Within rev-vdW-DF2, the band of the antisymmetric deformation of CH3 bonded to N (mixed with the scissor of CH2 bonded to C and N; antisymmetric deformation of CH3 bonded to C; the higher in wavenumber of 2 such; 7 modes per cell) at the reacting site after the step Hf(NEtMe)4 → Hf(NEtMe)3* + NEtMe* on bare β-Si3N4(0001) (1.5 nm² cell) (remark: not checked against measurements; the product may have lower forms) is found to have an infrared band strength per cell for out-of-plane polarisation of 20 km/mol. Within GGA-PBEsol, randomly placed Ti atoms on Si sites in TiSi2 (Cmcm) (12.1 per 100 lattice sites, or 18% of the Si sites) (remark: a cell changed shape, which a film might not allow) is found to have a typical d_NN(Ti–Ti) of 2.70 angstrom, a typical distance d(Ti–Si) to the closest Si atom of 2.55 angstrom and a typical d_NN(Si–Si) of 2.48 angstrom. The etch step (*Ge)GeF3 + HF(g) → *GeH + GeF4(g) (HF breaking the last Ge-Ge back bond; once the site has reacted with 2 HF) on Si₀.₅Ge₀.₅(100)-(2×1) surface, each dimer atom capped by one H (1.22 nm² cell) was studied in ωB97M-V//r2SCAN+rVV10 with a CCSD(T) cluster correction (remark: r2SCAN+rVV10 missed its lab check on barriers; a lower path may exist; one random arrangement of the alloy), where its activation energy from the adsorbed state equals 2.50 eV, its transition state energy with respect to the separated reactants equals 2.14 eV and its E_a,rev (from the adsorbed products) equals 2.14 eV. Within HSE06 on r2SCAN geometries, an O atom (bonded to 1 In, 1 Ga and 1 Zn; 2.76 Å from the defect) at an O vacancy holding two H (charge 0; as two H on metals; the missing O was bonded to 2 In and 2 Zn; nearest metals Zn at 2.0 Å, In at 2.1 Å, In at 2.2 Å, Zn at 2.5 Å and Zn at 3.4 Å) in amorphous InGaZnO_x (In/Ga/Zn molar ratio 2/1/1) (remark: such values missed their lab check; a learned potential made the glass) is found to have a nuclear quadrupole coupling constant C_Q of ¹⁷O of 4.54 MHz. A Si atom (in Cl2HSi; bonded to H and 2 Cl, and to F of the surface) of reacted SiHCl3 (split into Cl2FHSi (with F from the slab, with no bond to the surface) and Cl (on Si)) on fluorine-passivated Si(100)-2×1 surface with a single F on every dimer atom (coverage 0.85 per nm²) was studied in r2SCAN+rVV10 (remark: other products may be lower), where its d(Si–H) equals 1.46 angstrom, its d(Si–Cl) equals 2.02 angstrom, its Si–F bond length to the surface equals 1.59 angstrom and its Δz above the uppermost heavy atom of the adsorbate-free surface equals 1.8 angstrom. A single Zr self-diffusion hop by the vacancy mechanism in ZrAl (Cmcm) (3.37 Å jump with fractional vector 1, 0, 0) was studied in LAK + a wind-force scattering model (remark: the same calculation in r2SCAN missed its lab check; the calculated sign isn't robust; its sign is often wrong in transition metals), where its wind effective valence times resistivity, K, with the current parallel to the atomic jump (negative sign for a wind force along the electron flow) equals -7 uOhm cm. the gas-phase abstraction pathway from CuI + SiH₃ to Cu + SiH₃I was studied in ωB97X-D3(BJ), where its ΔS_r(T = 298 K, P = 1 bar) equals -36.0 J/(mol K) and its ZPE contribution to the enthalpy of reaction equals 9.6 kJ mol⁻¹. A free-standing 1.43 nm thick (111) film of Au (Fm-3m) (6 atomic layers, 300 K, current along [10-1]) was studied in PBEsol + non-self-consistent spin-orbit coupling on rescaled r2SCAN geometries (remark: not checked against measurements), where its ballistic-limit G/W equals 17.2 G₀/nm, its Sharvin conductance per unit cross section G_Sh/A equals 0.941 ×10¹⁵ S/m², its ballistic conductance per unit area normalised by its bulk value equals 1.03 and its σ/σ_bulk (same constant τ) equals 0.974. The band of the O-H stretch of hydrogen-bonded OH bonded to Si (one mode per cell) at the reacting site before the step O-H* + O-MoCl4* → (O)2MoCl3* + HCl (earlier: MoCl5 binds at O-H and loses Cl as HCl) on amorphous SiO2 with 4.1 OH per nm² (1.5 nm² cell) was studied in GGA-PBEsol (remark: such values missed their lab check in r2SCAN+rVV10; one small patch, and a learned potential made the glass), where its harmonic wavenumber equals 3513 1/cm. Within transition-state theory with Eckart tunneling on PW6B95-D3(BJ)//ωB97X-D3(BJ), the gas-phase reaction Mo(MeCp)(CO)2(NO) + C6H5OH → Mo(OC6H5)(CO)2(NO) + MeCpH (second reactant: a molecular model of a phenolic hydroxyl; surface modeled: an oxidised carbon mask, or a resist; MeCpH: 1-methylcyclopentadiene) (remark: not checked against measurements) is found to have a decadic logarithm of the reaction rate constant in cm³ per molecule per second at 100 °C in the high-pressure limit of -32.6, a decadic logarithm of the reaction rate constant in cm³ per molecule per second at 200 °C in the high-pressure limit of -29.0, a decadic logarithm of the reaction rate constant in cm³ per molecule per second at 300 °C in the high-pressure limit of -26.7 and a decadic logarithm of the reaction rate constant in cm³ per molecule per second at 400 °C in the high-pressure limit of -25.1. Within scalar-relativistic LDA, a single gas-phase pair of neutral F and Si atoms (lowest electronic state found, head-on collision, by centre-of-mass energy) (remark: not checked against measurements) is found to have a distance of closest approach at 1 eV of 1.158 angstrom, a distance of closest approach at 3 eV of 1.128 angstrom, a distance of closest approach at 10 eV of 1.050 angstrom, a distance of closest approach at 30 eV of 0.927 angstrom, a distance of closest approach at 100 eV of 0.745 angstrom and a distance of closest approach at 300 eV of 0.519 angstrom. MoCl5 adsorbed on HfO₂(1̄11) (monoclinic, chlorinated, terminal Cl 2.3/nm², bridging Cl 6.9/nm²) (1.31 nm² cell) was studied in optB88-vdW//r2SCAN+rVV10 (remark: not checked against measurements; includes the strain of a crowded layer), where its adsorption energy for molecular (undissociated) adsorption, negative if favorable equals -0.67 eV. NiCp2 adsorbed on bare CoSi2(111), ending in a Si-Co-Si trilayer (coverage 0.91 per nm², intact) was studied in rev-vdW-DF2 (remark: partly dissociated, with a bond stretched by over 18%), where its shortest Ni-Si bond length between adsorbate and surface equals 2.30 angstrom. Within r2SCAN meta-GGA, the 16 O atoms (those within 4 Å of the defect) at an O vacancy holding one H (charge +1; as H on metal; the missing O was bonded to 2 In and 2 Ga; nearest metals In at 2.2 Å, Ga at 2.4 Å, Ga at 2.4 Å, In at 2.8 Å and Ga at 3.4 Å) in amorphous indium gallium oxide with an atomic In:Ga ratio of 1:1 (remark: not checked against measurements; a learned potential made the glass; without the cell's charged background, about 0.2 eV higher per unit of positive charge) is found to have a mean O 1s binding energy shift in the initial-state approximation, relative to the same atoms without the defect of -0.03 eV. Within HSE06 hybrid DFT, Oᵢ in periclase (MgO) (charge +1, spin 1/2, about C2h symmetry, nucleus: Mg with 6 O at 1.97 to 2.12 Å, 2.12 Å from the atom with the most spin, mean of 2 alike) is found to have a C_Q(²⁵Mg) of 2.59 MHz, an EFG asymmetry parameter η of 0.37, a Voronoi spin population of the atom of 0.001 electrons, a s-orbital spin population in the atom's PAW sphere of -0.001 electrons and an integrated d spin density inside the atomic PAW sphere of 0.001 electrons. Within transition-state theory on r2SCAN+rVV10, the reaction WCl5 → WCl4* + Cl* at a full inhibitor layer of acetic acid (bound by AcOH → C2H3O2* + ½ H2; 7.4 per nm²), less one molecule per cell, on bare W(110) slab (1.48 nm² cell, gas at 10 Pa) (remark: not checked against measurements; each molecule is taken to wait as the bound ion; the adsorbed precursor is ionized, so this holds only at about one per cell; the inhibitors move aside, over an unknown barrier; with estimated vibrations) is found to have a log10(ν / s⁻¹) of the reaction out of the adsorbed state at 400 °C of 12.6 and a log10(k/s⁻¹) from the adsorbed state at 400 °C of -1.7. Within HSE06 hybrid DFT, the Si_Ga-V_N complex in wurtzite GaN (net spin 1 μB at charge +1 and 0 μB at charge 0) (remark: the pair isn't bound at some charges; such values missed their lab check) is found to have a relaxation energy in charge state +1, from the equilibrium geometry of charge state 0 of 0.95 eV, a Huang-Rhys parameter for charge state +1, from the relaxed geometry of charge state 0 of 43, an effective vibrational quantum ħΩ at charge +1 along the generalized coordinate Q between charge states +1 and 0 of 20 meV, a relaxation energy in charge state 0, from the equilibrium geometry of charge state +1 of 0.78 eV, a Huang-Rhys parameter for charge state 0, from the relaxed geometry of charge state +1 of 29 and an effective vibrational quantum ħΩ at charge 0 along the generalized coordinate Q between charge states +1 and 0 of 23 meV. Within rev-vdW-DF2, SiH₂Cl* → SiHCl* + H* on the Si-terminated tetragonal WSi₂(112) surface is found to have a transition-state Si–H bond length for the bond being broken of 1.62 angstrom, a magnitude of the imaginary vibrational wavenumber at the saddle point, slab kept rigid of 72 1/cm, a net adsorbate charge at the transition state from Bader analysis of -0.21 e and a change in forward activation energy on including zero-point energy of -0.06 eV. A recoiling C atom in SiC (P63mc) (4H polytype, on one of the polytype's inequivalent sites, bonded to 4 Si, 192-atom cell at 0 K, kicked about 3° off the line of one of its bonds, towards that neighbour, 3° from pointing at a bonded neighbour, 68° from the c axis, on a line that passes 0.1 Å from the Si atom 1.9 Å ahead, one trajectory after a recoil of 42.8 eV) was studied in HSE06 on r2SCAN geometries (remark: not checked against measurements), where its stored defect energy after relaxation equals 16.03 eV. An In atom (bonded to 5 O at 2.04 to 2.21 Å) in amorphous InGaZnO_x (In/Ga/Zn molar ratio 4/1/1) (defect-free, quenched sample 4) was studied in r2SCAN meta-GGA (remark: such values missed their lab check, which had only other elements; a learned potential made the glass), where its nuclear quadrupole interaction constant C_Q(¹¹⁵In) equals -225 MHz and its EFG asymmetry parameter η equals 0.17. interstitial O in amorphous In-Zn-O with an In/Zn atomic ratio of 2/1 (at a site where it rests at charge 0 as a peroxide ion, with O bonded to Zn at 2.03 Å, In at 2.18 Å, Zn at 2.44 Å, and O bonded to Zn at 2.09 Å, In at 2.28 Å, In at 2.56 Å) was studied in HSE06 (relaxed in HSE06) (remark: a learned potential made the glass; not checked against measurements, and a related check on crystals missed; the RPA puts such levels lower in energy; one site in one model), where its transition level ε(2-/0) measured down from the CBM equals 0.38 eV. perovskite-structured SrTiO₃ ((001) film at -3% biaxial strain, space group I4cm) was studied in r2SCAN+rVV10 (remark: not checked against measurements), where its proportion of the valence band edge derived from oxygen states equals 0.96 and its relative contribution of Ti orbitals to the CB edge equals 0.95. an O vacancy in amorphous In-Ga-Zn oxide (In:Ga:Zn = 3:1:1) (168-atom sample no. 3) was studied in HISS + transition-state theory with r2SCAN prefactors (remark: a learned potential made the glass; not checked against measurements; the highest saddle's energy is only estimated), where its log10 defect diffusivity (cm²/s), 100 °C, E_F at conduction band minimum, trapping at q = 0 equals -22.1, its log10 defect diffusivity (cm²/s), 200 °C, E_F at conduction band minimum, trapping at q = 0 equals -17.5, its log10 defect diffusivity (cm²/s), 300 °C, E_F at conduction band minimum, trapping at q = 0 equals -14.5 and its log10 defect diffusivity (cm²/s), 400 °C, E_F at conduction band minimum, trapping at q = 0 equals -12.4. gaseous TiF3(NH2) (name: amidotrifluorotitanium) was studied in CCSD(T)//ωB97X-D3(BJ) (remark: not checked against measurements; a large triples correction), where its anion VDE equals 1.91 eV.